Calculated properties

At the transition-state theory on rev-vdW-DF2//r2SCAN+rVV10 level, the reaction [C3H4F3S]* + HfCl4 → Cl* + [C3H4F3S]HfCl3 at a full inhibitor layer of CF3C2H4SH (bound by CF3C2H4SH + OH* → C3H4SF3* + H2O; 3.3 per nm²), less one molecule per cell, on non-crystalline HfO2 with 6.7 surface OH groups per square nanometer (in-plane cell area 1.19 nm², pressure of the gas 10 Pa) (remark: not checked against measurements; from a constrained structure, not a true saddle; in the adsorbed product the ligand only bridges to the surface; one patch of a glass that a learned potential made; the constraint may raise the top; the products lie above the transition state; with estimated vibrations) shows a log10 of the site-normalised net rate (s⁻¹) at 150 °C, parallel reactions not considered of -6.4, a log10 of the site-normalised net rate (s⁻¹) at 250 °C, parallel reactions not considered of -3.5 and a log10 of the site-normalised net rate (s⁻¹) at 350 °C, parallel reactions not considered of -2.9.